We ran optB86b-vdW on L10 PtHg and found that its formation energy is 0.01 eV/atom.

When hexagonal palladium silicide is calculated with HSE06+D3, the formation energy is -0.91 eV/atom. In experiments on Pd2Si (P-62m), the formation enthalpy is -240 kJ/mol (298 K).

When Na2SiO3 [Cmc21] is calculated with BLYP, the formation energy is -2.46 eV/atom. Experimentally, it has a formation enthalpy of -1561 kJ/mol.

When CsSmGeSe<sub>4</sub> [P2<sub>1</sub>2<sub>1</sub>2<sub>1</sub>] is calculated with RPBE, the formation energy is -1.14 eV/atom.